{"formula": "V6FeCo", "sg": "I4/mmm", "xc": "DFT-r2SCAN", "states at the Fermi level [per eV per atom]": 0.61}
{"formula": "CdLi2Sn", "sg": "Fm-3m", "xc": "DFT-r2SCAN", "states at the Fermi level [per eV per atom]": 0.30}
{"formula": "MgPt3Rh", "sg": "Cmcm", "xc": "DFT-r2SCAN", "states at the Fermi level [per eV per atom]": 0.73}
{"formula": "thorium diarsenide", "sg": "Pnma", "xc": "DFT-r2SCAN", "states at the Fermi level [per eV per atom]": 0.055}
{"formula": "IrNi4Ta", "sg": "F-43m", "xc": "DFT-r2SCAN", "states at the Fermi level [per eV per atom]": 0.62}
{"formula": "PtZr", "sg": "Pnma", "xc": "DFT-r2SCAN", "states at the Fermi level [per eV per atom]": 0.65}
{"formula": "BiPd5Sn", "sg": "P4/mmm", "xc": "DFT-r2SCAN", "states at the Fermi level [per eV per atom]": 0.40}
{"formula": "ZrTi3Pd12", "sg": "P4/mmm", "xc": "DFT-r2SCAN", "states at the Fermi level [per eV per atom]": 0.30}